{"compound": "α-cristobalite SiO2(101) surface with 4.9 single silanol groups per nm²", "system": "band of the O-H stretch of weakly hydrogen-bonded OH bonded to Si (2 modes per cell) at the reacting site after the step O-SiMe3* + ZrCl4 → O-ZrCl3* + SiMe3Cl (earlier: SiMe3(NMe2) binds at O-H and loses NMe2 as HNMe2), simulation cell of 1.6 nm²", "method": "rev-vdW-DF2", "remark": "such values missed their lab check in r2SCAN+rVV10; the product may have lower forms", "intensity-weighted mean harmonic frequency [cm⁻¹]": 3649}